Calculated properties

| compound | system | functional | remark | E_vac − E_CBM [eV] |
|---|---|---|---|---|
| MoTe2 | isolated sheet, uniaxially strained in-plane by +0.8%, normal to a shortest lattice vector | HSE06@PBE | - | 3.30 |
| W2Mo2S5Se3 | isolated sheet | r²SCAN | doubtful | 3.80 |
| CdSeMoO6 | sheet | PBEsol | - | 5.11 |
| Bi3SbTe6 | isolated sheet, isotropic in-plane strain of +2.4% | HSE06 | - | 4.61 |
| TaNbSe2S2I4 | isolated sheet | PBEsol | - | 3.73 |
| BiSb3Te6 | isolated sheet | AM05 | - | 4.19 |
| ZrSnS4 | isolated sheet | HSE06 | - | 5.99 |
| HfNI | isolated sheet | PBEsol | - | 4.07 |
| SnGeSe4 | isolated sheet, isotropic in-plane strain of -1.2% | HSEsol | doubtful: the step to a band edge, which was taken from another method's bands, may not hold here | 5.37 |
| Sb2SeTe2 | sheet, +1.5% uniaxial strain along a shortest lattice vector, other dimensions held | r²SCAN | doubtful | 4.26 |
| GeSe | sheet, +3.2% biaxial strain in its plane | PBE | - | 3.60 |
| PtPdSe2S2 | isolated sheet, isotropic in-plane strain of +1.6% | AM05 | - | 4.50 |
| MoSe2 | sheet | RPBE | - | 3.89 |
| Bi2Te2Se | sheet, +3% biaxial strain in its plane | MS2 | doubtful | 5.31 |
| W2SSe3 | isolated sheet | PW91 | doubtful | 3.42 |
| WMoS4 | isolated sheet | PBE | - | 5.72 |
| NiClI | sheet, -0.5% biaxial strain in its plane | vdW-DF2 | doubtful | 6.16 |
| ZnSnO2 | isolated sheet | LDA | doubtful | 2.63 |
| AlIn4GaTe3Se3 | sheet, +0.75% biaxial strain in its plane | rSCAN | doubtful | 3.98 |
| SnPtS2Se2 | isolated sheet | PBEsol | - | 4.72 |
| BiSbSe3 | isolated sheet | LDA | - | 5.01 |
| InGaSSe | isolated sheet, isotropic in-plane strain of +1% | LDA | doubtful | 4.79 |
| CdBr2 | isolated sheet, isotropic in-plane strain of +1.5% | PBEsol | - | 3.97 |
| WMoSe4 | isolated sheet | PBE | - | 3.65 |